BEEF-vdW predicts that Pb4Fe3O8I (space group P4/mmm) (at 3 GPa) has a volume of 15.4 Å³ per atom.
DD-PBE0 predicts that YScC3N6 (space group Cm) has a calculated smallest direct gap of 3.752 eV and a median energy of the optical transitions of 8.161 eV.
r2SCAN meta-GGA gives Li3Ga (space group Fm-3m) (remark: doubtful) a volume of 15.7 Å³ per atom.
HSE06+D3 predicts that GaAl2S3 (space group C2/m) has a calculated band gap of 2.67 eV.
HSE06 hybrid DFT gives Sc2S2Te (space group Immm) a calculated smallest direct gap of 2.204 eV and a hole mass (harmonic mean over directions) of 0.287 m_e.
DFT-LDA gives K2MgCl2I2 (space group I4/mmm) (at 2 GPa) a volume of 27.3 Å³ per atom.
OFR2 gives Nb4V2Mo3 (space group P-3m1) a calculated band gap of 0.00 eV.
r2SCAN meta-GGA gives Rh10SnGe5 (space group Pm) (+3% biaxial strain in the (001) plane) a longest distance from Sn to its first shell of neighbours of 3.280 Å and a strain normal to the (001) plane of -3.385 %.
r2SCAN+rVV10 gives ScRhGe (space group P-62m) (+1.6% uniaxial strain along [11-20], other dimensions held) a density of states within about 0.2 eV of the Fermi level of 0.374 states/eV per atom, an energy relative to the unstrained cell of 3.378 meV/atom and a uniaxial stress, positive in tension of 4.079 GPa.
r2SCAN+SOC gives Hf2CrMn (space group Fm-3m) (-2% uniaxial strain along [111]) a density of states within about 0.2 eV of the Fermi level of 0.657 states/eV per atom, a largest spin moment on one atom of 2.660 μB and a largest orbital moment on one atom, in size of 0.088 μB.
r2SCAN+D3(BJ)-ATM predicts that C6H11NSe5 (space group P1) (at 6 GPa) has a mean electron mass of 1.03 electron masses.
DD-PBE0 predicts that C6H12O6Re2S2 (space group P-1) has a calculated smallest direct gap of 4.540 eV.
SG4 predicts that MgPb3Sn2S6 (space group P3m1) (-0.5% biaxial strain in the (0001) plane) has an energy relative to the unstrained cell of 0.308 meV/atom and a mean in-plane stress, positive in tension of -0.377 GPa.
r2SCAN meta-GGA gives Pb2ZnGe2O7 (space group P-421m) (at 6 GPa) a volume of 14.3 Å³ per atom.
DD-PBE0 predicts that 2H delafossite CuCrO2 (spins up-up-down-down) has a calculated band gap of 2.56 eV. When CuCrO2 (R-3m) is measured, the band gap is 3.2 eV.
r2SCAN+rVV10+SOC predicts that CSe2 (space group P42/mnm) (remark: doubtful) has a hole mass (harmonic mean over directions) of 1.014 m_e.